With r2SCAN on HSE06 geometries, we obtain for a pair made of hafnium-site yttrium and an oxygen monovacancy in ordered Hf0.5Zr0.5O2 (#7) (polar orthorhombic phase, Hf and Zr in alternate (001) planes, charge 0, spin 1/2, on the O site with 2 Hf and 1 Zr at a mean 2.11 Å, about C1 symmetry, nucleus: Zr with 6 O at 2.03 to 2.22 Å, with the most spin) (remark: the isotropic part lacks core polarization; in a test radical the isotropic part was over 25% off the all-electron value) a ⁹¹Zr anisotropic hyperfine coupling constant b (A∥ = a + 2b) of -12.3 MHz.
Calculations on a pair made of oxygen-site nitrogen and zirconium-site niobium in monoclinic ZrO2 (#14) (charge -1, spin 1/2, on the O site with 4 Zr at a mean 2.21 Å, about C1 symmetry, nucleus: Zr with 6 O at 2.07 to 2.31 Å and 1 N at 2.19 Å, 3.34 Å from the atom with the most spin) with DD-PBE0 on HSE06 geometries (remark: hardly checked against measurements for such a metal; the isotropic part lacks core polarization) yield a ⁹¹Zr anisotropic hyperfine coupling constant b (A∥ = a + 2b) of -0.98 MHz.
Calculations on a pair made of an oxygen monovacancy and hydrogen in an interstitial position in zircon (ZrSiO4) (charge -2, spin 1/2, about C1 symmetry, nucleus: Zr with 1 H at 2.02 Å and 7 O at 2.11 to 2.33 Å, 3.15 Å from the atom with the most spin) with HSE06 (remark: hardly checked against measurements for such a metal; the orbital term is left out, and may be large; the isotropic part lacks core polarization) yield a ⁹¹Zr anisotropic hyperfine coupling constant b (A∥ = a + 2b) of -9.40 MHz.